Computed values

ZrNi6Si4 (P-6m2) by PBEsol (remark: without LO-TO splitting) => highest zone-center phonon frequency 432 cm⁻¹
kotulskite (PdTe) (P63/mmc), +2.4% biaxial strain in the (10-10) plane by HSE06 => density of states within about 0.2 eV of the Fermi level 0.378 states/eV per atom, mean Fermi velocity 6.688 10⁵ m/s, energy relative to the unstrained cell 5.795 meV/atom, mean in-plane stress, positive in tension 1.897 GPa
SrTiPt2Sn (I-4m2) by rVV10 => density of states within about 0.2 eV of the Fermi level 0.754 states/eV per atom
Hf4RhZn (P4/mmm), biaxially strained by +3% in the (001) plane by r2SCAN => lowest optical phonon at the zone centre (negative if imaginary) 56.53 cm⁻¹
GaGe2Sb (I-42d), pressure: 4.5 GPa by MACE-MPA-0 (machine-learned potential) => volume 24.7 Å³ per atom
Sn2Ta3SbO12 (P1) by HSE06 => hole mass (harmonic mean over directions) 1.325 m_e, energy of mixing from SnSb2O6 and SnTa2O6 in the C2/c structure -12.35 meV/atom
Ta2MoZn (P4/mmm) by PET-MAD-S 1.6 (machine-learned potential) (remark: without LO-TO splitting) => highest zone-center phonon frequency 219 cm⁻¹
AgAuCdGeTe4 (I-4) by r2SCAN => lattice constant a 6.403 Å, lattice constant c 12.48 Å, density 6.492 g/cm³, mean distance to the nearest neighbour 2.695 Å
AgCuMgSnTe4 (I-4), -2% uniaxial strain parallel to [001] by r2SCAN => volume 31.6 Å³ per atom
CaHOF (R3m) by HSE06 => lowest optical phonon at the zone centre (negative if imaginary) 235.0 cm⁻¹
Ag3Cu (I4/mmm) by HSE06 => density of states within about 0.2 eV of the Fermi level 0.234 states/eV per atom, mean Fermi velocity 14.70 10⁵ m/s, shear modulus (Hill average) 25.83 GPa, Young's modulus (Hill average) 71.01 GPa, elastic constant C11 108.0 GPa, elastic constant C12 91.72 GPa
Na2LiAg3C6 (R32) by MGGAC => hole mass (harmonic mean over directions) 1.503 m_e
SrAgAuGe2 (I-4m2) by PET-OMat-S (machine-learned potential) => elastic constant C44 31.74 GPa, Poisson's ratio (Hill average) 0.309, longitudinal speed of sound in a polycrystal 3.479 km/s, transverse speed of sound in a polycrystal 1.829 km/s, elastic Debye temperature 217.0 K
Mg2TiGeO6 (R3) by TASK => mean electron effective mass 2.00 electron masses
MoNiCu (I4mm) by HSE06 => volume 12.5 Å³ per atom
SrPbTi2O6 (Pmm2) by N12 (remark: doubtful) => hole mass (harmonic mean over directions) 1.508 m_e
Ca2MgN2 (C2/m), biaxially strained by +0.5% in the (001) plane by r2SCAN+D3(BJ)-ATM => energy relative to the unstrained cell 0.430 meV/atom, mean in-plane stress, positive in tension 0.800 GPa
MoAs2 (C2/m) by SCAN+rVV10 => density of states within about 0.2 eV of the Fermi level 0.319 states/eV per atom
Al2Si2O7 (C2/m) by HSE06 => theoretical band gap 7.31 eV
La3YTeSe3At4 (Cm) by PET-MAD-S 1.6+D3(BJ) (machine-learned potential) => volume 38.4 Å³ per atom
Ca2CO4 (Pnma) by r2SCAN+D3(BJ) => lowest optical phonon at the zone centre (negative if imaginary) 58.78 cm⁻¹, mean electronic relative permittivity 2.987, long-wavelength refractive index (mean over directions) 1.728
In5NP4 (Imm2) by GFN1-xTB (tight binding) => shear modulus (Hill average) 25.54 GPa, Young's modulus (Hill average) 67.88 GPa, Poisson's ratio (Hill average) 0.329, Vickers hardness (empirical estimate) 3.856 GPa, longitudinal speed of sound in a polycrystal 4.563 km/s, transverse speed of sound in a polycrystal 2.303 km/s
ZrSnPt3Se10 (P3m1) by HSE06+D3(BJ) => elastic constant C33 54.37 GPa, elastic constant C44 27.44 GPa, Poisson's ratio (Hill average) 0.244
KAlSbH (R3m), ε_biax = +2% in the (0001) plane, all other strains zero by vdW-DF3-opt1 => mean in-plane stress, positive in tension 1.690 GPa
CrCo2GaC (P4/mmm) by HSE06 (remark: doubtful) => volume 11.5 Å³ per atom
K2TlTaSe4 (I-42m) by HSE06 => theoretical band gap 2.96 eV
Sn2ZrS3Se3 (P3m1), pressure: 2 GPa by r2SCAN+D3(BJ) => lowest optical phonon at the zone centre (negative if imaginary) 25.91 cm⁻¹
Ca3Zn2Ga (P4/mmm), biaxially strained by +0.5% in the (100) plane by HISS => density of states within about 0.2 eV of the Fermi level 0.472 states/eV per atom
Mg2ZrAu4Ge (P4/mmm) by HSE06 => density of states within about 0.2 eV of the Fermi level 0.336 states/eV per atom, shear modulus (Hill average) 30.79 GPa, Young's modulus (Hill average) 83.37 GPa, elastic constant C11 141.5 GPa, elastic constant C12 53.33 GPa, elastic constant C13 82.87 GPa
Ba2CuNiGe6 (Amm2) by HSE06 => density of states within about 0.2 eV of the Fermi level 0.267 states/eV per atom
B3As2Sb (Imm2), -1.2% biaxial strain in the (010) plane by r2SCAN (remark: without LO-TO splitting) => highest zone-center phonon frequency 703 cm⁻¹
MgAg2SiSe4 (I-4) by r2SCAN+rVV10 => hole mass (harmonic mean over directions) 0.964 m_e